Computed values

| formula | space group | case | functional | result |
|---|---|---|---|---|
| niobium gallium carbide MAX phase | P63/mmc, No. 194 | (10-10) facet | DFT-r2SCAN | vacuum work function 4.07 eV |
| tetragonal In4Co2Tc | P4/mmm, No. 123 | (102) facet | DFT-r2SCAN | surface energy σ 1.22 J/m² |